KLuNiO₃ in No. 63 by r²SCAN+U → effective hole mass along the crystallographic c axis 1.6 m_e, hole effective mass along the b axis 5.9 m_e, a-axis hole mass mh,a 7.1 m_e
CsKAgSb in P21/m by r²SCAN+SOC → valence-band spin-splitting energy 0.00 meV, valence-band spin-splitting constant 0.00 eV Å, magnitude of the conduction-band spin splitting 0.00 meV, conduction-band spin-splitting constant α 0.00 eV Å
AgLa₂Sn in No. 225 by r²SCAN → real permittivity ε′ at 633 nm 1.5, imaginary part of the relative permittivity at 633 nm 19
YMgNi in C2/m by r²SCAN → intraband plasma frequency 3.78 eV, root mean square (RMS) electron velocity on the Fermi surface 4.06 ×10⁵ m/s, ρ0 × λ 14.9 ×10⁻¹⁶ Ω m², lowest plasma frequency ωp 3.06 eV, largest principal value of ωp 4.27 eV, resistivity–mean free path product along the best axis 11.9 ×10⁻¹⁶ Ω m²
C₁₆H₈I₂N₂O₂ in No. 14 by r²SCAN+rVV10 → energy offset between the first and second valence bands 0.00 eV
C₅H₄O₂N₂ in No. 4 by r²SCAN+rVV10 → electron m* (∥ b) 4.5 m_e, electron effective mass in a direction tilted 11 degrees from the a axis 7.0 m_e, conduction-band effective mass at 11° from the normal to the (001) plane 24 m_e
BiCl₆Li₂Rb in No. 148 by r²SCAN → non-SOC r2SCAN band gap 4.27 eV
MgP₂Pd₈ in No. 12 by r²SCAN → electronic density of states at the Fermi level N(EF) 0.32 per eV per atom
Ag2GeTeO6 in R3 by r²SCAN → C11 223 GPa, C12 110 GPa, C13 68.5 GPa, C33 149 GPa, C44 0.5 GPa, C14 5.7 GPa
BaCuGe in No. 198 by r²SCAN → volume 25.2 A^3/atom
MgPt₃Zn₂ in No. 123 by r²SCAN → abs(CQ) for Zn 5.88 MHz, highest nuclear quadrupole resonance frequency of zinc 1.76 MHz
AsBiC₂Sc₄ in No. 187 by r²SCAN → volume 17.7 A^3/atom
CdCr₄CuSe₈ in No. 216 by r²SCAN → C11 103 GPa, C12 60.3 GPa, C44 25.2 GPa
FeCo2ZnC in C2/m by r²SCAN → number of electrons in occupied 3d states per Fe atom 6.7, occupied Fe 3d band centre relative to EF -2.86 eV, number of electrons in occupied 3d states per Co atom 7.7, occupied Co 3d band centre relative to EF -2.57 eV, number of electrons in occupied 3d states per Zn atom 10, occupied Zn 3d band centre relative to EF -7.30 eV
AcCr₂NaO₈ in No. 119 by r²SCAN → volume 15.4 A^3/atom
TaNbIr6 in P4/mmm by r²SCAN → number of electrons in occupied 5d states per Ta atom 3.8, occupied Ta 5d band centre relative to EF -3.93 eV, number of electrons in occupied 4d states per Nb atom 4.1, occupied Nb 4d band centre relative to EF -3.83 eV, number of electrons in occupied 5d states per Ir atom 7.9, occupied Ir 5d band centre relative to EF -3.65 eV